HSE06 ΔSCF on r²SCAN geometries predicts that the metal atom (of those within 4 Å) whose 1s level changes most at an O vacancy (charge +2) in melt-quenched amorphous InGaZnO4 (quench rate 270 K/ps) (remark: not checked against measurements; a learned potential made the glass; most sites include a lasting rearrangement of the glass) has a Ga 2p binding energy shift scatter (1σ, 8 sites where the selected atom is Ga) of 0.38 eV and a Zn 2p binding energy shift scatter (1σ, 11 sites where the selected atom is Zn) of 0.35 eV.
LAK ΔSCF on r²SCAN geometries predicts that the nearest metal to an H on metal at interstitial H (charge -1) in amorphous ternary oxide containing indium and gallium in a mole ratio of 1 to 1 (remark: not checked against measurements; a learned potential made the glass; some sites include a lasting rearrangement of the glass; most sites probably have a lower form) has a Ga 2p binding energy shift scatter (1σ, 10 sites where the selected atom is Ga) of 0.18 eV and an In 3d binding energy shift scatter (1σ, 6 sites where the selected atom is In) of 0.35 eV.